First-principles data

When Si at the symmetric tilt GB in hcp Ru with boundary plane (11-21) and tilt axis [1-100] (substituting for Ru, 4.77 solute atoms per nm²) is calculated with DFT (r2SCAN) (remark: the solute changed the boundary's structure), the minimum Si-Ru distance is 2.35 Å, the q_Bader(Si solute) is 0.65 e and the grain boundary expansion relative to the clean boundary, measured along the boundary normal is -0.08 Å.
When a symmetric Σ7 (321)[-111] tilt grain boundary in RuAl (CsCl structure) decorated with Si on Al sites (1.0 solute atoms per nm²) is calculated with DFT (r2SCAN), the minimum Si-Ru distance is 2.36 Å, the minimum Si-Al distance is 2.70 Å, the q_Bader(Si solute) is 0.72 e and the grain boundary expansion relative to the clean boundary, measured along the boundary normal is -0.02 Å.